DFT results

[MS-B86bl] orthorhombic MnNi (Cmmm): total magnetic moment per atom = 1.9 Bohr magnetons per atom
[PBEsol] tetragonal WRuNi2 (I4/mmm): E_f = 0.0 eV/atom
[LDA] Fe2NiB2 (P4/mbm) (remark: doubtful): lowest Γ-point phonon frequency excluding acoustic modes (imaginary reported as negative) = 152.2 cm⁻¹
[HISS] orthorhombic Co2NiIrAl4 (Pmm2) (remark: doubtful): V/N = 12 A^3/atom
[PBEsol] tetragonal MnCoAl (I4mm), on the lattice of MnCoGa: density of states within about 0.2 eV of the Fermi energy = 0.962 states/eV per atom, mean Fermi speed = 2.121 10⁵ m/s, spin polarization near the Fermi level = -43.54 %, largest single-site spin moment (m_max) = 2.579 Bohr magnetons, MAE per atom (> 0 for easy axis) = 0.111 meV per atom, magneto-crystalline anisotropy energy (MAE) per volume (positive values favour an easy axis) = 1.471 MJ/m³
[PBEsol+SOC] CaLaSe2 (P4/mmm): V/N = 26 A^3/atom
[HSEsol] monoclinic C18H12N2S2 (C2): electron effective mass m* = 2.63 mₑ
[MS2] trigonal NbSi2C3 (P3m1), at 9 GPa: calculated band-gap energy = 0.0 eV